First-principles data

| Crystal | Space group | Case | Method | Average volume per atom [Å³ per atom] |
|---|---|---|---|---|
| Pb2GaSbO6 | P4/mmm | +0.75% uniaxial strain along [110] | DFT-PBEsol | 13 |